{"compound": "chalcopyrite SnCdAs2", "system": "+0.8% (110) biaxial strain", "method": "MACE-MPA-0+D3(BJ) (machine-learned potential)", "atomic volume [Å³ per atom]": 28.5}
{"compound": "CuZnV4C2", "space_group": "#187", "method": "r²SCAN", "atomic volume [Å³ per atom]": 11.6}
{"compound": "Cu2Mg2Ca3P4", "space_group": "#164", "method": "optPBE-vdW", "atomic volume [Å³ per atom]": 20.1}
{"compound": "NiPtIrTa", "space_group": "#47", "method": "HSE06", "atomic volume [Å³ per atom]": 14.1}